Calculated properties

Task: estimate the hybrid DFT (HSE06) result for cubic ZnGa2Se4 in Fd-3m.
Answer: lattice constant a 10.71 Å, density 5.634 g/cm³, mean distance to the nearest neighbour 2.512 Å, shortest distance from Ga to its first shell of neighbours 2.586 Å and longest distance from Ga to its first shell of neighbours 2.586 Å
In the lab, ZnGa2Se4 (defect chalcopyrite, I-4) shows a density of 5.21 g/cm³ (structure assignment uncertain).

Q: What does DFT-LDA give for tetragonal ScIrFeB2 in I-4m2 (remark: doubtful: it includes the strain energy of another functional's geometry)?
A: The formation energy is -0.66 eV/atom.